Calculated properties

trigonal CsPbYCl₆ in P312 was studied in r²SCAN+rVV10 shifted to the HSE06 gap, where its refractive index perpendicular to the c axis at 589 nm equals 1.76 and its index of refraction along c at a wavelength of 589 nm equals 1.72.